DFT results

Formula, System, Theory, Remark, Result
"amorphous mixed oxide of indium, gallium and zinc in the atomic proportions 3:1:1", "In atom (with a share of the trapped electrons; neighbours O at 2.13, 2.20 and 2.30 Å; nearest metal In at 2.93 Å; 3.19 Å from the defect) at interstitial H (charge -1; as a hydroxyl; nearest metals Ga at 2.6 Å, Ga at 2.7 Å, In at 2.7 Å, In at 2.8 Å and In at 3.2 Å)", LAK on r2SCAN geometries, "such values missed their lab check, which had only other elements; a learned potential made the glass; metals trap two of the electrons, and in HSE06 such forms are almost never as stable as charge +1", quadrupole coupling C_Q of ¹¹⁵In -427 MHz; field-gradient asymmetry η 0.26
In₂O₃ in the amorphous phase, "In atom (bonded to 6 O at 2.15 to 2.30 Å), non-defective cell, melt-quench realization 5", r2SCAN with semicore states, "such values missed their lab check, which had only other elements; a learned potential made the glass", quadrupole coupling C_Q of ¹¹⁵In -91 MHz
a-InGaO (In:Ga = 3:1), "In atom (bonded to 6 O; 3.09 Å from the defect) at interstitial H (charge -1; as H on metal; nearest metals In at 1.8 Å, In at 1.9 Å, In at 3.0 Å, In at 3.1 Å and In at 3.1 Å)", HSE06 on r2SCAN geometries, "such values missed their lab check, which had only other elements; a learned potential made the glass; usually not the lowest form at this charge", quadrupole coupling C_Q of ¹¹⁵In 320 MHz
a-InGaO (In:Ga = 2:1), "In atom (bonded to 6 O; 3.18 Å from the defect) at interstitial H (charge +1; as a hydroxyl; nearest metals In at 2.5 Å, In at 2.6 Å, In at 2.8 Å, Ga at 2.8 Å and In at 3.1 Å)", HSE06 on r2SCAN geometries, "such values missed their lab check, which had only other elements; a learned potential made the glass", quadrupole coupling C_Q of ¹¹⁵In -217 MHz
a-InZnO (In:Zn = 2:1), "In atom (bonded to 5 O; 3.86 Å from the defect) at an O vacancy (charge 0; the missing O was bonded to 1 In and 2 Zn; nearest metals Zn at 1.7 Å, In at 1.8 Å, Zn at 2.4 Å, In at 3.5 Å and In at 3.5 Å)", HSE06 on r2SCAN geometries, "such values missed their lab check, which had only other elements; a learned potential made the glass; includes a lasting rearrangement of the glass", quadrupole coupling C_Q of ¹¹⁵In 324 MHz
"amorphous mixed oxide of indium, gallium and zinc in the atomic proportions 2:1:3", "In atom (bonded to 5 O; to 6 O without the defect; 2.60 Å from the defect) at an O vacancy holding one H (charge -1; as H on metal; the missing O was bonded to 3 In; nearest metals In at 2.1 Å, In at 2.6 Å, In at 2.6 Å, Ga at 2.6 Å and Ga at 3.1 Å)", r2SCAN, "such values missed their lab check, which had only other elements; a learned potential made the glass; the structure isn't a minimum in HSE06; it may ionize in a larger cell; metals trap two of the electrons, and in HSE06 such forms are almost never as stable as charge +1", quadrupole coupling C_Q of ¹¹⁵In 280 MHz; field-gradient asymmetry η 0.43
"amorphous mixed oxide of indium, gallium and zinc in the atomic proportions 3:2:1", "In atom (bonded to 6 O; to 5 O without the defect; 3.02 Å from the defect) at an O vacancy (charge 0; the missing O was bonded to 3 In; nearest metals In at 1.9 Å, In at 1.9 Å, In at 2.5 Å, In at 3.0 Å and Ga at 3.4 Å)", LAK on r2SCAN geometries, "such values missed their lab check, which had only other elements; a learned potential made the glass", quadrupole coupling C_Q of ¹¹⁵In 379 MHz
"amorphous mixed oxide of indium, gallium and zinc in the atomic proportions 4:1:1", "In atom (bonded to 5 O; 3.93 Å from the defect) at interstitial H (charge -1; as a hydroxyl; nearest metals In at 2.5 Å, In at 2.5 Å, Zn at 2.5 Å, In at 2.8 Å and In at 3.0 Å)", HSE06 on r2SCAN geometries, "such values missed their lab check, which had only other elements; a learned potential made the glass; metals trap two of the electrons, and in HSE06 such forms are almost never as stable as charge +1; includes a lasting rearrangement of the glass", quadrupole coupling C_Q of ¹¹⁵In -239 MHz
amorphous In-Ga oxide (In:Ga = 1:1), "In atom (bonded to 5 O and 1 H; to 6 O without the defect; 2.22 Å from the defect) at an O vacancy holding two H (charge +2; as one H on metal and a hydroxyl; the missing O was bonded to 2 In and 1 Ga; nearest metals Ga at 1.8 Å, In at 2.3 Å, In at 2.9 Å, In at 3.7 Å and Ga at 3.7 Å)", r2SCAN, "such values missed their lab check, which had only other elements; a learned potential made the glass", quadrupole coupling C_Q of ¹¹⁵In -297 MHz; field-gradient asymmetry η 0.72
amorphous In-Zn oxide (In:Zn = 5:1), "In atom (bonded to 5 O; 2.75 Å from the defect) at interstitial H (charge +1; as a hydroxyl; nearest metals In at 2.6 Å, In at 2.8 Å, In at 2.9 Å, In at 2.9 Å and In at 3.1 Å)", r2SCAN, "such values missed their lab check, which had only other elements; a learned potential made the glass", quadrupole coupling C_Q of ¹¹⁵In 290 MHz; field-gradient asymmetry η 0.87
amorphous In-Ga-Zn oxide (In:Ga:Zn = 2:3:1), "In atom (bonded to 4 O and 1 H; to 5 O without the defect; 2.13 Å from the defect) at an O vacancy holding one H (charge +1; as H on metal; the missing O was bonded to 3 In; nearest metals In at 2.0 Å, In at 2.1 Å, In at 2.4 Å, Ga at 3.1 Å and Zn at 3.3 Å)", LAK on r2SCAN geometries, "such values missed their lab check, which had only other elements; a learned potential made the glass", quadrupole coupling C_Q of ¹¹⁵In 107 MHz
"amorphous mixed oxide of indium, gallium and zinc in the atomic proportions 1:3:6", "In atom (bonded to 4 O at 2.01 to 2.11 Å), non-defective cell, melt-quench realization 7", r2SCAN with semicore states, "such values missed their lab check, which had only other elements; a learned potential made the glass", quadrupole coupling C_Q of ¹¹⁵In -295 MHz
a-InGaO (In:Ga = 1:5), "In atom (bonded to 6 O at 2.10 to 2.36 Å), non-defective cell, melt-quench realization 5", r2SCAN with semicore states, "such values missed their lab check, which had only other elements; a learned potential made the glass", quadrupole coupling C_Q of ¹¹⁵In 189 MHz
amorphous In-Ga-Zn oxide (In:Ga:Zn = 1:3:2), "In atom (bonded to 6 O; 3.83 Å from the defect) at an O vacancy (charge +2; the missing O was bonded to 1 In and 2 Ga; nearest metals Ga at 2.4 Å, In at 2.5 Å, Ga at 2.5 Å, Zn at 2.9 Å and Zn at 3.3 Å)", HSE06 on r2SCAN geometries, "such values missed their lab check, which had only other elements; a learned potential made the glass; the sign means little, as η is near 1", quadrupole coupling C_Q of ¹¹⁵In 214 MHz
amorphous In-Ga oxide (In:Ga = 1:2), "In atom (bonded to 6 O; 2.68 Å from the defect) at interstitial H (charge -1; as H on metal; nearest metals Ga at 1.5 Å, In at 2.7 Å, Ga at 2.8 Å, Ga at 3.5 Å and Ga at 3.6 Å)", LAK on r2SCAN geometries, "such values missed their lab check, which had only other elements; a learned potential made the glass; usually not the lowest form at this charge; includes a lasting rearrangement of the glass", quadrupole coupling C_Q of ¹¹⁵In -172 MHz
"amorphous mixed oxide of indium, gallium and zinc in the atomic proportions 10:1:1", "In atom (neighbours O at 2.05, 2.13, 2.15, 2.28 and 2.29 Å; H at 1.92 Å; nearest metal In at 3.19 Å; 1.92 Å from the defect) at interstitial H (charge -1; as H on metal; nearest metals In at 1.9 Å, In at 2.1 Å, Ga at 2.3 Å, Ga at 2.6 Å and In at 2.8 Å)", r2SCAN, "such values missed their lab check, which had only other elements; a learned potential made the glass; usually not the lowest form at this charge", quadrupole coupling C_Q of ¹¹⁵In -146 MHz; field-gradient asymmetry η 0.70
a-InZnO (In:Zn = 1:1), "In atom (bonded to 5 O at 2.04 to 2.33 Å), non-defective cell, melt-quench realization 7", r2SCAN with semicore states, "such values missed their lab check, which had only other elements; a learned potential made the glass", quadrupole coupling C_Q of ¹¹⁵In 234 MHz
"amorphous mixed oxide of indium, gallium and zinc in the atomic proportions 5:1:6", "In atom (bonded to 5 O; 3.28 Å from the defect) at interstitial H (charge -1; as H on metal; nearest metals Zn at 1.6 Å, In at 2.0 Å, In at 3.3 Å, In at 3.3 Å and Zn at 3.4 Å)", HSE06 on r2SCAN geometries, "such values missed their lab check, which had only other elements; a learned potential made the glass; usually not the lowest form at this charge; the sign means little, as η is near 1", quadrupole coupling C_Q of ¹¹⁵In -248 MHz
"amorphous mixed oxide of indium, gallium and zinc in the atomic proportions 5:1:3", "In atom (bonded to 5 O and 1 H; to 6 O without the defect; 2.00 Å from the defect) at an O vacancy holding one H (charge +1; as H on metal; the missing O was bonded to 3 In and 1 Zn; nearest metals Zn at 1.9 Å, In at 2.1 Å, In at 2.2 Å, In at 2.8 Å and Zn at 3.0 Å)", HSE06 on r2SCAN geometries, "such values missed their lab check, which had only other elements; a learned potential made the glass", quadrupole coupling C_Q of ¹¹⁵In 137 MHz
a-InZnO (In:Zn = 1:5), "In atom (bonded to 4 O at 2.05 to 2.11 Å), non-defective cell, melt-quench realization 5", r2SCAN with semicore states, "such values missed their lab check, which had only other elements; a learned potential made the glass", quadrupole coupling C_Q of ¹¹⁵In -227 MHz
"amorphous mixed oxide of indium, gallium and zinc in the atomic proportions 1:1:2", "In atom (bonded to 5 O; to 6 O without the defect; 2.02 Å from the defect) at an O vacancy with one H 2.4 Å away (charge -1; as H on metal; the missing O was bonded to 1 In, 1 Ga and 2 Zn; the metals nearest to the vacant site are Zn at 1.5 Å, Zn at 1.6 Å, In at 2.0 Å, Ga at 3.0 Å and Ga at 3.6 Å)", LAK on r2SCAN geometries, "such values missed their lab check, which had only other elements; a learned potential made the glass; it may ionize in a larger cell; metals trap two of the electrons, and in HSE06 such forms are almost never as stable as charge +1; includes a lasting rearrangement of the glass", quadrupole coupling C_Q of ¹¹⁵In -312 MHz
amorphous InGaZnO₄ with a low mass density of 5.24 g cm⁻³, "In atom (neighbours O at 2.00, 2.06, 2.07 and 2.14 Å; nearest metal Zn at 3.34 Å; 2.29 Å from the defect) at an O vacancy (charge +2; the missing O was bonded to 1 In, 1 Ga and 1 Zn; nearest metals Zn at 1.8 Å, In at 2.3 Å, Ga at 2.5 Å, Ga at 3.5 Å and In at 4.0 Å)", HSE06 on r2SCAN geometries, "such values missed their lab check, which had only other elements; a learned potential made the glass; includes a lasting rearrangement of the glass; the sign means little, as η is near 1", quadrupole coupling C_Q of ¹¹⁵In -282 MHz; field-gradient asymmetry η 0.95
amorphous In-Zn oxide (In:Zn = 1:2), "In atom (bonded to 5 O at 2.08 to 2.25 Å), defect-free, quenched sample 6", LAK on r2SCAN geometries, "such values missed their lab check, which had only other elements; a learned potential made the glass", quadrupole coupling C_Q of ¹¹⁵In 221 MHz
amorphous In-Zn oxide (In:Zn = 1:3), "In atom (bonded to 6 O at 2.07 to 2.37 Å), defect-free, quenched sample 6", r2SCAN with semicore states, "such values missed their lab check, which had only other elements; a learned potential made the glass", quadrupole coupling C_Q of ¹¹⁵In -237 MHz